Calculated properties

Within optB88-vdW, La4Cu2AuGe in Pmm2 (remark: doubtful: it includes the strain energy of another functional's geometry) is found to have an energy of formation of -0.46 eV per atom.

Within r2SCAN meta-GGA, Ga₂Te₂S in Cc is found to have a mean distance from S to its 2 nearest neighbours of 2.333 Å and a mean distance from Te to its 2 nearest neighbours of 2.610 Å.

Sr₂Au in I4/mcm was studied in DFT (PBEsol), where its density of states within about 0.2 eV of the Fermi level equals 0.838 states/eV per atom, its shear modulus (Hill average) equals 12.78 GPa, its Young's modulus (Hill average) equals 33.40 GPa, its elastic constant C11 equals 53.48 GPa, its elastic constant C12 equals 18.45 GPa and its elastic constant C13 equals 18.13 GPa.

Mg₂Zn₅S₇ in R3m was studied in r2SCAN meta-GGA, where its mean electron mass equals 0.21 electron masses.

AgIF₆ in Fm-3m was studied in r2SCAN meta-GGA, where its energy of formation equals -1.50 eV per atom.

Within BEEF-vdW, ScHf₃O₂S₂ in P3m1 is found to have a volume of 14.4 Å³ per atom.

Within HSE06 hybrid DFT, SnGeSi₆ in Pmm2 (at 3 GPa) is found to have a longest distance from Ge to its first shell of neighbours of 2.389 Å and a change in volume of -3.219 %.

BaSrCd2F8 in Cm was studied in r2SCAN meta-GGA (remark: doubtful), where its hole mass (harmonic mean over directions) equals 2.868 m_e.